formula & symmetry & functional & binding energy of the lowest direct exciton [eV] & energy of the lowest bright exciton [eV] & refractive index at 589 nm with excitons \\
\hline
Ba2CdWO6 & I4/m & HSE06+BSE & 1.012 & 4.216 & 2.261 \\